| formula | space group | case | method | remark | result |
|---|---|---|---|---|---|
| W(110) (clean surface) | - | reaction Hf(NEtMe)4 → C12H31HfN4* + H* (by C-H scission; Hf(NEtMe)4 = tetrakis(ethylmethylamido)hafnium) at a full inhibitor layer of 3-hexyne (bound by hexyne → C6H9* + ½ H2; 3.4 per nm²), less one molecule per cell,, 1.48 nm² surface unit cell | r²SCAN+rVV10 | - | dTS(C–H), reacting atoms 1.52 Å; dTS(H–W), reacting atoms 1.92 Å; dTS(C–W), reacting atoms 2.50 Å |
| sinoite (disilicon dinitride oxide) | - | Na incorporated on the Si sublattice | DD-RSH-CAM | a charge may not be stable; the host's gap may be too wide | (0/1+) level relative to the valence band maximum 2.90 eV; (0/1+) level's depth below the conduction band minimum 5.21 eV; (1−/0) level relative to the valence band maximum 2.96 eV; (1−/0) level's depth below the conduction band minimum 5.14 eV |
| dissociation of adsorbed CH4 into CH3* and H* on Si-terminated NbSi2(10-12) | - | - | harmonic transition-state theory on optB88-vdW//rev-vdW-DF2 | the same calculation in rev-vdW-DF2 missed its lab check on barriers; the surface itself rearranges | lg(k_fwd/s⁻¹) at 200 °C -1.2; lg(k_fwd/s⁻¹) at 300 °C 0.8; lg(k_fwd/s⁻¹) at 400 °C 2.1; log10 of the reverse rate constant in s⁻¹ at 300 °C, per site at unit coverages 0.4; log10 of the reactive sticking coefficient at 300 °C -10.4 |
| bare RuAl(110) | - | surface Al atom (bonded to 6 Ru and 3 Al, and to C and S of the adsorbate; 0.2 Å below the adsorbate-free surface's top heavy atom) beside reacted thiophene (rearranged), coverage 1.00 per nm² | PBEsol ΔSCF on r²SCAN+rVV10 geometries | its lab check passed, but had no case like this; its calibration, in a metal, may not carry over; other products may be lower | EB(Al 2p3/2) (EF = 0, calibrated to one experimental line) 72.18 eV |
| adsorbate-free Cu(111) surface | - | ordered monolayer of the thiol C4H10S (R-SH → RS* + ½ H2, R = butyl) | BEEF-vdW on rev-vdW-DF2 geometries | this kind of calculation missed its lab check; without the metal adatoms that real thiolates bind | surface coverage that minimizes the energy per molecule (out of 3.64, 4.55 and 5.21) 4.55 molecules/nm² |
| N occupying the oxygen site in underdense a-InGaZnO4 (ρ = 5.24 g cm⁻³) | - | ½N2 and ½O2 reservoirs, electron chemical potential at the CBM, O site with Ga/Zn/In bonds of 1.83/1.98/2.05 Å in the defect-free cell | HISS | a learned potential made the glass; not checked against measurements, and a related check on crystals missed; one site in one model | formation energy in charge state +1 7.30 eV; formation energy in charge state -1 3.54 eV |
| Mo(110) slab with a p(2×1) array of O adatoms in threefold-coordinated hollows (½ monolayer) | - | adsorbed product of the step MeOH → OMe* + H* (MeOH dissociates at a bond to H), adsorbate coverage of 0.89 per nm² | r²SCAN on r²SCAN+rVV10 geometries | the product may have lower forms | surface work function in the presence of the adsorbate 4.69 eV |
| MgO:Be (rock salt, 2 Be_Mg in 16 f.u.) | - | coherent (001) epilayer on VN, single SQS cell with P1 symmetry | DFT-PBEsol | not checked against measurements | frequency of the lowest optical mode at Γ in the 32-atom cell without LO-TO splitting 182 cm^-1; Gamma-point frequency of the top optical branch (32-atom cell, nonanalytic term omitted) 802 cm^-1 |
| bis(hexafluoroacetylacetonato)copper adsorbed on α-cristobalite SiO2(101) with 4.9 single silanols per nm² | - | associative (non-dissociative) adsorption at 0.61 nm⁻² | r²SCAN+rVV10 | - | surface deformation energy 0.19 eV; molecular deformation energy on adsorption 0.12 eV; interaction energy of the deformed adsorbate and surface -1.55 eV; nonlocal vdW term of the adsorption energy -0.76 eV |
| a-Si3N4 with 4.3 NH2/nm² and 4.3 NH/nm² | - | B atom (in B2H6; bonded to 3 H, and to N of the surface) of reacted B2H6 (rearranged), adsorbate coverage of 0.86 per nm² | r²SCAN ΔSCF on r²SCAN+rVV10 geometries | its lab check passed, but had no case like this; one small patch, and a learned potential made the glass; the surface is metastable, as it has a lower form; other products may be lower | B 1s XPS peak position on a binding-energy scale zeroed at the adsorbate-free surface's vacuum level and calibrated with one measured line 193.35 eV |
| amorphous In-Ga oxide (In:Ga = 1:1) | - | O atom (bonded to 2 In and 1 Ga; 3.54 Å from the defect) at an O vacancy holding two H (charge +2; as one H on metal and a hydroxyl; the missing O was bonded to 2 In and 1 Ga; nearest metals Ga at 1.9 Å, In at 2.3 Å, In at 2.3 Å, Ga at 3.6 Å and In at 3.7 Å) | HSE06 on r²SCAN geometries | such values missed their lab check; a learned potential made the glass | ¹⁷O quadrupolar coupling constant C_Q 5.65 MHz |
| EtOH adsorbed on bare anatase TiO2(101) | - | associative (non-dissociative) adsorption at 0.86 nm⁻² | r²SCAN+rVV10 | - | sum of the net atomic Bader charges over the adsorbate 0.06 e; adsorbate-induced shift of the vacuum level -0.64 eV |
| amorphous In-Ga-Zn-O (In:Ga:Zn = 1:1:2) | - | In atom (bonded to 5 O; 2.76 Å from the defect) at interstitial H (charge +1; as a hydroxyl; nearest metals Zn at 2.5 Å, Zn at 2.6 Å, In at 2.8 Å, Zn at 2.8 Å and Zn at 2.9 Å) | HSE06 on r²SCAN geometries | such values missed their lab check, which had only other elements; a learned potential made the glass | ¹¹⁵In C_Q -293 MHz |
| gaseous TiCl3(NHMe) | - | name: trichloro(methylamido)titanium | binary-encounter-Bethe (BEB) theory on Hartree-Fock orbitals with an ωB97M-V threshold | not checked against measurements; Hartree-Fock's electronic state may differ from DFT's | kiz (Maxwellian, Te = 2 eV) 2.5e-16 m³/s; kiz (Maxwellian, Te = 3 eV) 2.5e-15 m³/s; kiz (Maxwellian, Te = 5 eV) 1.9e-14 m³/s; kiz (Maxwellian, Te = 10 eV) 1.1e-13 m³/s |
| ruthenium (Ru) | P6_3/mmc | Na dissolved | DFT (r2SCAN) | this method missed its lab check on differences between solutes | equilibrium activation energy for diffusion by the vacancy mechanism, relative to its most stable site 4.55 eV |
| dissociation of an isolated GeF2I2 molecule into GeF2I and I⁻ upon capture of a free electron | - | - | CCSD(T)//ωB97X-D3(BJ) | not checked against measurements | minimum energy thermochemically required for the reaction at 0 K -0.39 eV |
| O vacancy decorated with 2 H atoms near the amorphous HfO2/amorphous SiO2 interface | - | 0.3 Å deep in a-HfO2, measured from interface 1 | TASK | one site in one model; the same calculation in HSE06 missed its lab check | trap energy ET − EV for the +2/0 transition, with respect to the a-HfO2 valence band 2.36 eV; trap energy ET − EV for the 0/-2 transition, with respect to the a-HfO2 valence band 4.19 eV |
| Cl transfer from Al(CH3CH(CH2)CH3)3Cl* to the Al/Sc-terminated Al3Sc(111) surface to give Al(CH3CH(CH2)CH3)3* and Cl* | - | - | RPBE//rev-vdW-DF2 | this method puts whole depositions too far uphill | reaction energy at infinite separation of the adsorbed species -0.16 eV |
| MoO(NH2)(OH)* decomposition to MoO(NH)(OH)* + H* over Mo/N-terminated β-Mo2N(001) | - | - | optB88-vdW//rev-vdW-DF2 | this method puts whole depositions too far uphill | reaction energy at infinite separation of the adsorbed species 0.11 eV |
| clean germanium (111) surface with a 2×2 array of adatoms | - | neutral P atom on Ge's site, surface cell area 1.66 nm² | rev-vdW-DF2//r²SCAN+rVV10 | r2SCAN+rVV10 missed its lab check | segregation energy from the sixth atomic layer to an adatom's place (negative if favourable) 0.11 eV; segregation energy from the sixth atomic layer to the top atomic layer (a site that bears an adatom) (negative if favourable) -0.40 eV; segregation energy from the sixth atomic layer to the top atomic layer (a threefold site) (negative if favourable) -0.66 eV; segregation energy from the sixth atomic layer to the second atomic layer, negative if favourable -0.62 eV; E_seg (layer 6 → layer 3), negative if favorable -0.29 eV |
| gas-phase reaction Fe(C6H6)(chd) → Fe(chd) + C6H6 | - | chd: 1,3-cyclohexadiene | r²SCAN-D4//PBE0-D3(BJ) | not checked against measurements | enthalpy of bond dissociation at 298 K 261.9 kJ mol⁻¹ |
| *Ti(C2H5)(CH3)Cl2 → *Ti(CH3)Cl2 + *C2H5 on the Al-terminated (110) facet of Al3Ti | - | - | rev-vdW-DF2 | this method missed its lab check | activation energy from the adsorbed reactant 0.60 eV |
| α-Al2O3 | R-3c | S on O's site, neutral, 1e20 defects/cm³ | PBEsol (partly with r²SCAN force constants) + T-matrix and Boltzmann transport | the same calculation in r2SCAN missed its lab check | ⟨τph-def⁻¹⟩ at 2 THz (mass difference only) 0.029 ns⁻¹; ⟨τph-def⁻¹⟩ at 3 THz (mass difference only) 0.16 ns⁻¹; ⟨τph-def⁻¹⟩ at 4 THz (mass difference only) 0.57 ns⁻¹; ⟨τph-def⁻¹⟩ at 6 THz (mass difference only) 5.0 ns⁻¹; ⟨τph-def⁻¹⟩ at 8 THz (mass difference only) 16 ns⁻¹; ⟨τph-def⁻¹⟩ at 12 THz (mass difference only) 27 ns⁻¹ |
| formation of a rearranged PbI2⁺ ion via e⁻ + PbI3 → PbI2⁺ + I + 2e⁻ in the gas phase | - | - | CCSD(T)//ωB97X-D3(BJ) | not checked against measurements | minimum energy thermochemically required for the reaction at 0 K 9.12 eV |
| one Sn atom on defect-free freestanding single-layer 1H-TaS2 | - | relaxed adsorption geometry | rev-vdW-DF2 | the same calculation in r2SCAN+rVV10 missed its lab check | atom-to-midplane distance of the sheet 3.28 Å |
| monoclinic ZrO2 (P21/c) with 6.25% of its metal sites occupied by Ge and 1.56% of its O sites empty, the vacancies being uncompensated | - | cell and ions relaxed to zero stress, single Zr30Ge2O63 SQS cell | DFT (r2SCAN) | not checked against measurements | E − E_Pca2_1 -44.3 meV per formula unit |
| CsCl-type IrAl(110) with 7.9 C atoms per nm², deposited at random and annealed | - | mean of 2 samples, 101 Å² surface cell | LAK + Boltzmann transport | the same calculation in r2SCAN missed its lab check on pure metals; a wider cell would probably scatter more | diffuse scattering fraction 1 - p (0 for specular scattering) 0.470; surface-scattering contribution to the resistivity–thickness product per surface, thick-film limit, averaged over current directions 22.96 μΩ cm nm; (ρ_film − ρ0)·t/2 for a thick film with two identical surfaces, j ∥ [001] 13.61 μΩ cm nm; (ρ_film − ρ0)·t/2 for a thick film with two identical surfaces, j ∥ [1-10] 32.62 μΩ cm nm |
| wurtzite ZnO | P63mc | F on O's site next to a vacancy of O, charge +1, Cs symmetry | DFT (r2SCAN) | - | interatomic distance d_F–Zn from the defect F, averaged over 3 adjacent Zn atoms 2.142 Å; net integrated spin magnetization 0 μB |
| Cu substituting for Si at the Σ5 (310)[001] symmetric tilt grain boundary in diamond-cubic Si | - | most stable site, charge 0, one solute atom per 0.94 nm² | DFT (r2SCAN) | - | minimum Cu-Si distance from the solute 2.30 Å; Cu solute charge from Bader analysis -0.35 e; Hirshfeld magnetic moment on the Cu solute atom 0.16 μB; Cu solute Voronoi volume 20.2 Å3 |
| 3C-silicon carbide | F-43m | Ir incorporated on the C sublattice, chemical potentials referenced to the elemental phases | rev-vdW-DF2 with HSE06 band edges | not converged with the cell's size; not checked against measurements | formation energy for EF in the middle of the band gap 3.41 eV; most stable charge state with the Fermi level at midgap 1 e |
| hydroxylated (-111) surface of monoclinic ZrO2, with 4.5 bridging OH groups per nm² | - | reaction [C4H8O]H* + Hf(NMe2)4 → [C4H8O]Hf(NMe2)3* + HNMe2 (Hf(NMe2)4 = tetrakis(dimethylamido)hafnium) at a full inhibitor layer of butanal (bound by butanal + H* → C4H9O*; 3.0 per nm²), 1.33 nm² periodic slab, gas held at 10 Pa | transition-state theory on r²SCAN+rVV10 | not checked against measurements; from a constrained structure, not a true saddle; the top may be a constrained point on the way into the layer; with estimated vibrations | log10 of net reaction events per site per second at 150 °C, disregarding competing reactions -7.6; log10 of net reaction events per site per second at 250 °C, disregarding competing reactions -7.6; log10 of net reaction events per site per second at 350 °C, disregarding competing reactions -7.6 |
| baddeleyite-type hafnium oxide | - | Cr interstitial, ground-state configuration along the migration path | DFT (r2SCAN) | a rival form or path lies close; the supercell may bias an open shell's anisotropy; not checked against measurements | lowest principal value of the elastic dipole tensor for q = +3, EF = E_VBM (positive = expansive) -7.2 eV; intermediate principal component of the defect elastic dipole in charge state +3, Fermi energy at the valence-band maximum, positive for a defect that expands the host 11.9 eV; P_max(q = +3, EF = E_VBM), largest eigenvalue of the elastic dipole tensor (positive = expansion) 21.2 eV |